DFT results

Task: estimate the LDA result for the Se(S)⁰ defect (site 2 of 4) in triclinic ordered PbS0.75Se0.25 (P-1) (32-atom cell).
Answer: computed widest gap near the Fermi level 0.238 eV and computed gap between filled and empty levels 0.238 eV